{"compound": "adsorption structure of WCl₅ on bare, non-hydroxylated m-ZrO₂(1̄11)", "system": "coverage 0.75 per nm², reacted: split into WCl4 (on O and Zr) and Cl (on Zr), 1 W-Cl bond opened", "method": "HSE06-D3//r²SCAN+rVV10", "remark": "not checked against measurements; other products may be lower", "reactive adsorption energy relative to the gas-phase molecule (negative = exothermic) [eV]": -4.28}
{"compound": "reaction 2 MoO2Br2(g) + SiH(CH3)3(g) → Mo(s) + MoOBr2(g) + SiBr2(g) + 3 CO(g) + 5 H2(g)", "method": "r²SCAN+rVV10//rev-vdW-DF2", "remark": "this method missed its lab check, putting depositions too far uphill", "electronic energy change of the reaction, ΔE [eV]": 10.25, "ΔG_rxn (200 °C, each gas at 1 bar) [eV]": 4.71, "ΔG_rxn (300 °C, each gas at 1 bar) [eV]": 3.76, "ΔG_rxn (400 °C, each gas at 1 bar) [eV]": 2.81}
{"compound": "a-InGaZnO (In:Ga:Zn = 4:1:1)", "system": "O atom (bonded to 3 In and 1 Zn; 2.96 Å from the defect) at interstitial H (charge -1; as H on metal; nearest metals Zn at 1.8 Å, In at 1.8 Å, In at 2.8 Å, Ga at 2.9 Å and In at 3.0 Å)", "method": "r2SCAN", "remark": "such values missed their lab check; a learned potential made the glass; usually not the lowest form at this charge", "C_Q(¹⁷O) [MHz]": -2.63, "electric field gradient asymmetry parameter": 0.45}
{"compound": "anti-CdI2-type dititanium oxide", "space_group": "P3̄m1, trigonal", "system": "at the r2SCAN equilibrium geometry", "method": "r2SCAN", "ρ₀λ product along a (constant mean free path approximation) [×10⁻¹⁶ Ω m²]": 20.8, "product of bulk resistivity and electron mean free path for current along c, with constant mean free path [×10⁻¹⁶ Ω m²]": 11.1, "product of bulk resistivity and electron mean free path ρ0λ (constant λ, conductivity averaged over directions) [×10⁻¹⁶ Ω m²]": 16.1}
{"compound": "(1̄11) surface of monoclinic HfO₂, bare at first, after ligand exchange of 6.9 O per nm² at a ratio of 2 F per O", "system": "reaction O(surface) + 2 HF(g) → 2 F(surface) + H2O(g), 1.31 nm² supercell", "method": "r²SCAN+rVV10", "remark": "not checked against measurements", "ΔEr averaged over coverage from 0 to this value [eV]": -1.92, "mean ΔE_rxn from 5.3 nm⁻² up to this coverage [eV]": -1.40}
{"compound": "a-InGaZnO (In:Ga:Zn = 1:3:2)", "system": "H atom (neighbours Zn at 1.62 Å (which has 3 O), In at 2.17 Å (4 O); nearest O at 2.25 and 2.39 Å) at interstitial H (charge 0; as H on metal; nearest metals Zn at 1.6 Å, In at 2.2 Å, Ga at 2.5 Å, Ga at 3.1 Å and Ga at 3.2 Å)", "method": "r2SCAN", "remark": "a learned potential made the glass; the structure isn't a minimum in HSE06; this form is never the stable one in HSE06", "s-channel spin population in the atom's projector augmented-wave sphere [electrons]": 0.066}
{"compound": "dissociative electron attachment to gas-phase MoOCl(OH) yielding Cl⁻ and MoO(OH)", "method": "r²SCAN-D4//ωB97X-D3(BJ)", "remark": "not checked against measurements", "thermodynamic threshold energy at 0 K [eV]": 0.79}
{"compound": "amorphous SiO2 with 4.1 OH per nm²", "system": "reaction O-H* + WF6 → O-WF5* + HF (first ligand exchange), 1.45 nm² cell", "method": "transition-state theory on rev-vdW-DF2//r²SCAN+rVV10", "remark": "r2SCAN+rVV10 missed its lab check on barriers; one patch of a glass that a learned potential made; the products lie above the transition state", "log10(kf/s⁻¹) at 300 °C starting from the adsorbed pre-reaction complex": 6.2, "log10(kf/s⁻¹) at 400 °C starting from the adsorbed pre-reaction complex": 7.0}